Simulation summary

crystal  space group  case  method  remark  min. optical phonon freq. at Γ (imag. as negative) [1/cm]
Ag2AuIn  P3m1  -  GGA-PBE  -  43.29
KLuS2  R-3m  at 1 GPa  r²SCAN  -  114.8
CrFeHgZn  P4mm  -  SevenNet-0 (machine-learned potential)  not the ground state  85.28
AlGaP2  P3m1  on the lattice of GaAlAs2  GGA-PBEsol  -  98.34
Cs2TiCl6  Fm-3m  at 6 GPa  PW91  -  -115.2
O4SiTi  P2  -  rigid-ion Morse (force field)  -  31.99
PbZn4S5  I-4m2  -  MACE-MPA-0 (machine-learned potential)  -  20.39
As3PS12Zr2  Pm  +1.5% shear strain between [001] and [010]  GGA-PBE  -  50.34
Pt3PdGeSi3  Pm  -  SevenNet-l3i5 (machine-learned potential)  -  -29.08
Ga2AlP2Sb  P3m1  -  GGA-PBEsol  -  51.96
HfSe8Si2Zr  I-4m2  -  GGA-PBE  -  -45.25
PbSeSn2Te2  P-3m1  -  PET-OMAD-S (machine-learned potential)  -  34.74